Formula  Symmetry  Method  Result  measured
Ra<sub>2</sub>HfWO<sub>6</sub>  No. 139  HSE06  largest atom-resolved magnetic moment 0.85 μB; volume magnetization μ<sub>0M</sub> 0.00 T  -
LiBaMnO3  C2/m  r²SCAN+U  volume per atom 13.3 Å^3/atom  -
TiRhBe<sub>4</sub>  No. 65  r2SCAN  net spin moment 0.00 μ_B/atom  -
GeO<sub>2</sub>  No. 217  PBE  density 2.80 g cm⁻³; energy above the lowest-energy combination of other phases 16 meV atom⁻¹; cohesive energy 4.90 eV/atom  GeO2 (phase not stated): cohesive energy 5.01 eV per atom (heats of formation); GeO2 (rutile, P42/mnm): density 6.28 g/cm³ (298 K)